With r²SCAN-D4//PBE0-D3(BJ), we obtain for the gas-phase reaction VCl3(OEt) → VCl3 + OEt (remark: not checked against measurements) a bond dissociation enthalpy at 298 K of 338.6 kJ mol⁻¹. Calculations on the gas-phase reaction PdMe2(PMe3)2 → PdMe(PMe3)2 + Me with PBE0-D3(BJ) (remark: not checked against measurements) yield a bond dissociation enthalpy at 298 K of 224.9 kJ mol⁻¹ and a molar reaction entropy Δ_rS_m at 298 K and 1 bar of 187 J/(mol K). With r²SCAN-D4//PBE0-D3(BJ), we obtain for the gas-phase reaction LaCp2Br → LaCp2 + Br (remark: not checked against measurements) a bond dissociation enthalpy at 298 K of 459.3 kJ mol⁻¹. With r²SCAN-D4//PBE0-D3(BJ), we obtain for the gas-phase reaction GeMe3(OiPr) → GeMe2(OiPr) + Me a bond dissociation enthalpy at 298 K of 305.4 kJ mol⁻¹. Calculations on the gas-phase reaction ScCl2(NHMe) → ScCl2 + NHMe with PBE0-D3(BJ) (remark: not checked against measurements) yield a bond dissociation enthalpy at 298 K of 383.7 kJ mol⁻¹ and a molar reaction entropy Δ_rS_m at 298 K and 1 bar of 165 J/(mol K). With r²SCAN-D4//PBE0-D3(BJ), we obtain for the gas-phase reaction YCp2(tBu) → YCp2 + tBu (remark: not checked against measurements) a bond dissociation enthalpy at 298 K of 215.9 kJ mol⁻¹. With ωB97M(2)//PBE0-D3(BJ), we obtain for the gas-phase reaction As(iPr)Cl2 → AsCl2 + iPr a bond dissociation enthalpy at 298 K of 257.2 kJ mol⁻¹. Calculations on the gas-phase reaction Zr(NHMe)4 → Zr(NHMe)3 + NHMe with r²SCAN-D4//PBE0-D3(BJ) (remark: not checked against measurements) yield a bond dissociation enthalpy at 298 K of 355.1 kJ mol⁻¹. Calculations on the gas-phase reaction ZnEt2(NHMe2) → ZnEt2 + HNMe2 with ωB97M-V//PBE0-D3(BJ) (remark: not checked against measurements) yield a bond dissociation enthalpy at 298 K of 43.5 kJ mol⁻¹, a reaction free energy at 298 K and 1 bar of -4 kJ mol⁻¹, a reaction free energy at 500 K and 1 bar of -39 kJ mol⁻¹ and a reaction free energy at 700 K and 1 bar of -73 kJ mol⁻¹. With CCSD(T)//PBE0-D3(BJ), we obtain for the gas-phase reaction P(NEt2)3 → P(NEt2)2 + NEt2 (remark: not checked against measurements) a bond dissociation enthalpy at 298 K of 282.3 kJ mol⁻¹. Calculations on the gas-phase reaction V(OSiMe3)4 → V(OSiMe3)3 + OSiMe3 with ωB97M(2)//PBE0-D3(BJ) (remark: not checked against measurements) yield a bond dissociation enthalpy at 298 K of 421.1 kJ mol⁻¹. Calculations on the gas-phase reaction CoCl3 → CoCl2 + Cl with ωB97M-V//PBE0-D3(BJ) yield a bond dissociation enthalpy at 298 K of 156.4 kJ mol⁻¹, a reaction free energy at 298 K and 1 bar of 123 kJ mol⁻¹, a reaction free energy at 500 K and 1 bar of 100 kJ mol⁻¹ and a reaction free energy at 700 K and 1 bar of 77 kJ mol⁻¹. With r²SCAN-D4//PBE0-D3(BJ), we obtain for the gas-phase reaction Zn(Me-amd)2 → Zn(Me-amd) + Me-amd (Me-amd: N,N'-dimethylacetamidinato) (remark: not checked against measurements) a bond dissociation enthalpy at 298 K of 336.8 kJ mol⁻¹. With r²SCAN-D4//PBE0-D3(BJ), we obtain for the gas-phase reaction Ge(iPr-amd)2 → Ge(iPr-amd) + iPr-amd (iPr-amd: N,N'-diisopropylacetamidinato) (remark: not checked against measurements) a bond dissociation enthalpy at 298 K of 269.5 kJ mol⁻¹. With CCSD(T)//PBE0-D3(BJ), we obtain for the gas-phase reaction Li(triaz) → Li + triaz (triaz: 1,3-diisopropyltriazenido) (remark: not checked against measurements; the program warned about an electronic state) a bond dissociation enthalpy at 298 K of 399.1 kJ mol⁻¹. With CCSD(T)//PBE0-D3(BJ), we obtain for the gas-phase reaction TeMe(NHMe) → TeMe + NHMe (remark: not checked against measurements; spin-orbit coupling is treated only roughly) a bond dissociation enthalpy at 298 K of 194.8 kJ mol⁻¹.